Simulation summary

Calculations on the etch step *NH + HCl(g) → Cl (on 2 W) + *NH-H (HCl splitting its H-Cl bond; once the site has reacted with 1 HCl) on bare tetragonal W2N(001), of the β-Mo2N type (1.46 nm² cell) with r2SCAN+rVV10 (remark: the reference surface relaxed to a lower form; the saddle covers only a later part of the step; the surface is metastable, as it has a lower form) yield a Bader charge of the reacting N atom at the transition state of -1.24 e, a Bader charge of the reacting W atom at the transition state of 1.00 e, a Bader charge of the reacting Cl atom at the transition state of -0.65 e and a Bader charge of the reacting H atom at the transition state of 0.11 e.